First-principles data

## Sr2LaAlGe2O9 (Cmcm)
HSE06, with r2SCAN's spin-orbit correction results
theoretical photodiode E_g: 5.08 eV

## silicon(IV) sulfide (SiS₂) (P4₂/nmc), wavelength: 248, thickness: 2000, diameter: 50, bias: 3, gap: HSE06, bands: semilocal
HSE06, without spin-orbit coupling results
theoretical photodiode E_g: 2.72 eV

## SnGeSeS (P21/m), wavelength: 670, thickness: 2500, diameter: 30, bias: 5, gap: HSE06, bands: semilocal, shift: 0.36
HSE06, with r2SCAN's spin-orbit correction and a shift set by hand results
remark: with an input set by hand
theoretical photodiode E_g: 1.63 eV

## LiZn₂InTe₄ (I4̄2m), wavelength: 470, thickness: 400, diameter: 20, bias: 0.8, gap: HSE06, bands: semilocal
HSE06, with r2SCAN's spin-orbit correction results
theoretical photodiode E_g: 1.92 eV

## Rh₂Sn₃S₃ (R3̄), wavelength: 980, thickness: 1500, diameter: 20, bias: 2, gap: HSE06, bands: hse06
HSE06, with r2SCAN's spin-orbit correction results
theoretical photodiode E_g: 1.01 eV